DFT results

compound; theory; density of states within about 0.2 eV of the Fermi level [states/eV per atom]; mean Fermi velocity [10⁵ m/s]
fluorite-type AuGa2; DFT-PBEsol; 0.309; 11.25